First-principles data

[r2SCAN+rVV10] rhombohedral Ba₂MgRh (R3m, rhombohedral): dNN(Mg–Rh) = 2.65 Å, dNN(Ba–Rh) = 3.41 Å, dNN(Ba–Mg) = 3.42 Å
[r2SCAN] rhombohedral Sr₃Ag₂Al₇ (R3̄m, rhombohedral): abs. cross section per particle volume (small sphere in water, 400–700 nm) = 17 μm²/μm³, abs. cross section per particle volume (small sphere in water, 700–1350 nm) = 5.3 μm²/μm³